Q: What does r2SCAN+rVV10 shifted to the HSE06 gap give for GaSe<sub>2</sub> (space group P-1)?
A: The refractive index at long wavelengths is 2.64, the electronic permittivity is 6.98, the refractive index at 589 nm is 2.85, the birefringence at long wavelengths is 0.371, the birefringence at 589 nm is 0.571 and the onset of direct absorption at 1 per μm is 1.53 eV.

Q: What does DFT (r2SCAN) give for Zn<sub>2</sub>Ti<sub>2</sub>SnO<sub>7</sub> (space group Cmcm)?
A: The shear modulus is 32.1 GPa, the Young's modulus is 83.0 GPa, the Poisson ratio is 0.29, the density is 4.65 g/cm³, the hydrostatic bulk modulus is 56.7 GPa and the universal anisotropy index is 1.5.

Task: estimate the DFT (r2SCAN) result for CaMg<sub>5</sub>Se<sub>6</sub> (space group C2/m).
Answer: bulk modulus 63 GPa

Q: What does DFT (r2SCAN) give for Sr2Ir2Ga (space group C2/c)?
A: The reflectance (450 nm) is 43 %, the reflectance (550 nm) is 46 %, the reflectance (633 nm) is 44 % and the reflectance (650 nm) is 44 %.

Task: estimate the DFT (r2SCAN) result for Yb<sub>3</sub>OSF<sub>5</sub> (space group Pm).
Answer: magnetic moment 0.3 μB per atom

Q: What does r2SCAN + spin-orbit coupling give for C<sub>7</sub>H<sub>10</sub>NO<sub>6</sub>P (space group P-1)?
A: The r2SCAN gap with the coupling is 3.92 eV.

Task: estimate the DFT (r2SCAN) result for ScRh<sub>4</sub>In<sub>3</sub> (space group I4/mmm).
Answer: colour CIELAB (L*) 75, colour CIELAB (a*) 0.00, colour CIELAB (b*) 3 and colour CIELAB (C*) 3

Q: What does r2SCAN+rVV10 give for ThBrCl<sub>3</sub> (space group Cmcm)?
A: The volume is 33 Å³ per atom.

Task: estimate the DFT (r2SCAN) result for K<sub>3</sub>(SeO<sub>4</sub>)F (space group I4/mcm).
Answer: field gradient Vzz (Se) -0.87 ×10²¹ V/m², field gradient's asymmetry (Se) 0.00, field gradient Vzz (O) 16.7 ×10²¹ V/m², field gradient's asymmetry (O) 0.07, quadrupole coupling size (O) 10.3 MHz and highest NQR line (O) 3.09 MHz

Task: estimate the r2SCAN+rVV10 result for Sn<sub>3</sub>As<sub>2</sub>Te<sub>6</sub> (space group P-3).
Answer: absorption of a small sphere in water (400 to 700 nm) 9.5 μm²/μm³ and absorption of a small sphere in water (700 to 1350 nm) 2.8 μm²/μm³

Q: What does DFT (r2SCAN) give for CH<sub>3</sub>NH<sub>3</sub>F (space group R3m)?
A: The r2SCAN gap without the coupling is 6.75 eV.

Q: What does r2SCAN+rVV10 give for AlTe (aluminum monotelluride) (space group Fmm2)?
A: The electron effective mass is 0.38 electron masses.

Q: What does DFT (r2SCAN) give for Sr<sub>2</sub>Pd<sub>4</sub>ZnSb<sub>3</sub> (space group P-4m2)?
A: The formation energy is -0.8 eV per atom.

Task: estimate the DFT (r2SCAN) result for Ni<sub>2</sub>VGa (space group I4/mmm).
Answer: magnetic moment 0.0 μB per atom

Task: estimate the DFT (r2SCAN) result for Ti<sub>2</sub>MnNiPd<sub>2</sub>Al<sub>2</sub> (space group P-4m2).
Answer: quadrupole coupling size (Mn) 1.67 MHz, highest NQR line (Mn) 0.500 MHz, field gradient Vzz (Ni) 0.07 ×10²¹ V/m², field gradient's asymmetry (Ni) 0.00, quadrupole coupling size (Ni) 0.286 MHz and highest NQR line (Ni) 0.143 MHz

Task: estimate the r2SCAN+rVV10 result for Na<sub>3</sub>La<sub>2</sub>TmTe<sub>6</sub> (space group C2/m).
Answer: electron effective mass 0.52 electron masses

Task: estimate the hybrid DFT (HSE06) result for Sr<sub>3</sub>ScSb<sub>3</sub> (space group P2<sub>1</sub>/c).
Answer: computed band gap 1.8 eV

Task: estimate the r2SCAN+rVV10 result for CsPuGeS3 (space group P21/m).
Answer: sizes of spin moments (with spin-orbit coupling, Pu) 4.51 μB and net spin moment (with spin-orbit coupling) 4.84 μB per formula unit

Task: estimate the r2SCAN+rVV10 result for SrLa2As3 (space group P-3m1).
Answer: states at the Fermi level 0.84 per eV per atom

Task: estimate the DFT (r2SCAN) result for tetragonal CsZn4As3 (space group P4/mmm, no. 123).
Answer: bulk over shear modulus 1.62, longitudinal sound speed 3.56 km/s, transverse sound speed 2.07 km/s, mean sound speed 2.30 km/s, Debye temperature 240 K and minimum lattice thermal conductivity 0.53 W/(m K)

Q: What does r2SCAN+U give for Na<sub>3</sub>NiIn<sub>2</sub>O<sub>6</sub> (space group C2/m)?
A: The hole mass (along b) is 4.4 m_e, the hole mass (at 7° from [101]) is 8.4 m_e and the hole mass (at 10° from [10−1]) is 14 m_e.

Task: estimate the r2SCAN+rVV10 result for TlAsS<sub>2</sub> (space group P2<sub>1</sub>/c).
Answer: hole mass (at 13° from a) 0.73 m_e, hole mass (at 13° from the normal to the ab plane) 3.3 m_e and hole mass (along b) 3.5 m_e

Task: estimate the r2SCAN+rVV10 result for Ba<sub>2</sub>YAlS<sub>5</sub> (space group Cmc2<sub>1</sub>).
Answer: elastic constant (C44) 19.3 GPa, elastic constant (C55) 39.8 GPa and elastic constant (C66) 32.0 GPa

Q: What does r2SCAN+U give for LaAgCu<sub>2</sub>F<sub>8</sub> (space group I-4)?
A: The electrons per atom (filled shells, Cu 3d) is 9.1, the band centre from the valence band top (filled shells, Cu 3d) is -3.96 eV, the electrons per atom (filled shells, F 2p) is 5.6 and the band centre from the valence band top (filled shells, F 2p) is -3.77 eV.

Task: estimate the DFT (r2SCAN) result for SrPd<sub>2</sub>Sb (space group Pnma).
Answer: states at the Fermi level per eV per atom of its element (Sr 4d) 0.22, states at the Fermi level per eV per atom of its element (Pd 4d) 0.23, states at the Fermi level per eV per atom of its element (Sb 5s) 0.027 and states at the Fermi level per eV per atom of its element (Sb 5p) 0.47

Task: estimate the DFT (r2SCAN) result for Sr2NiZn2 (space group C2/m).
Answer: shear modulus 13.5 GPa, Young's modulus 35.9 GPa, Poisson ratio 0.32, density 4.70 g/cm³, hydrostatic bulk modulus 32.8 GPa and universal anisotropy index 0.46

Q: What does DFT (r2SCAN) give for Ca<sub>6</sub>Ag<sub>5</sub>Sn (space group Immm)?
A: The states at Fermi level with spin-orbit coupling is 0.54 per eV per atom.

Task: estimate the DFT (r2SCAN) result for Sc5Mg2Ir2In (space group P4/mbm).
Answer: absorption of a small sphere in water (400 to 700 nm) 19 μm²/μm³ and absorption of a small sphere in water (700 to 1350 nm) 7.4 μm²/μm³

Task: estimate the r2SCAN+rVV10 result for C<sub>21</sub>H<sub>16</sub>OS (space group P-1).
Answer: formation energy 0.0 eV per atom

Task: estimate the DFT (r2SCAN) result for Co5Ir (space group Cmmm).
Answer: states at the Fermi level per eV per atom of its element (Co 3d) 0.68 and states at the Fermi level per eV per atom of its element (Ir 5d) 0.67

Task: estimate the r2SCAN+rVV10 result for Rb<sub>2</sub>SmAcTe<sub>4</sub> (space group P2/m).
Answer: electron density of states mass 0.83 m_e, effective density of conduction states at 300 K 1.9e+19 per cm³, distance to the next conduction band 0.05 eV, hole mass 0.70 m_e, hole density of states mass 1.1 m_e and effective density of valence states at 300 K 2.9e+19 per cm³

Task: estimate the r2SCAN+rVV10 result for Pb<sub>2</sub>HgS<sub>2</sub>I<sub>2</sub> (space group C2/m).
Answer: formation energy -0.6 eV per atom